Q: What does r²SCAN+rVV10 give for a full inhibitor layer of 1,3-diisopropylimidazol-2-ylidene (bound by IiPr + H* → C9H17N2*) on a-SiO2 slab with 4.1 surface OH per nm² (1.45 nm² surface unit cell, packing density 0.7 molecules/nm²) (remark: one more molecule would fit; one patch of a glass that a learned potential made; the slab has a lower form)?
A: The mean Q_Bader of a molecule's largest adsorbed fragment is 0.94 e and the Δμz of the cell relative to the uninhibited surface, with z along the outward normal and positive meaning positive end outward is 0.65 e Å.

Q: What does r²SCAN+rVV10 give for a full inhibitor layer of pyridine (bound by pyridine + H* → C5H6N*) on native oxide of tungsten, modeled as amorphous WO3 with 4.1 OH per nm² (1.46 nm² surface unit cell, packing density 1.4 molecules/nm²) (remark: one more molecule would fit; one patch of a glass that a learned potential made; this layer may not form)?
A: The mean Q_Bader of a molecule's largest adsorbed fragment is 0.87 e and the Δμz of the cell relative to the uninhibited surface, with z along the outward normal and positive meaning positive end outward is 1.73 e Å.